Simulation summary

According to PBE0@PBE, a sheet of In6Se5S (remark: doubtful) has an electron affinity (EA) of 3.68 eV.
According to HSE03, the (110) surface of ZnSnSb2 [I-42d] (8.9 Å thin film) has an electron affinity (EA) of 4.36 eV.
According to DFT (PBE), the (100) surface of ferroelectric orthorhombic ZrO2 (7.9 Å thin film) has an electron affinity (EA) of 3.57 eV. As measured, ZrO2 (phase not stated) has an electron affinity of 2.07 eV.
According to DFT (r2SCAN), the (100) surface of ordered Hf0.5Ti0.5O2 [I-4m2] (7.8 Å thin film) has an electron affinity (EA) of 3.65 eV.